First-principles data

Compound & Case & Theory & Wiberg bond order from Mo to the ligand's phosphoryl O & Lowest Wiberg bond order from Mo to oxo & Highest Wiberg bond order from Mo to oxo & Wiberg bond order from Mo to hydroxide & Wiberg bond order from Mo to water \\
\hline
[MoO$_2$(H$_2$PO$_4$)(OH)(H$_2$O)$_2$](aq) & distorted octahedral, singlet, ligand bound by 1 phosphoryl O, protonated at phosphoryl O ×2; ligand, in any protonation state: phosphate & ωB97M-V/SMD//B3LYP-D4 with no outer waters & 0.47 & 1.76 & 1.78 & 0.81 & 0.19 \\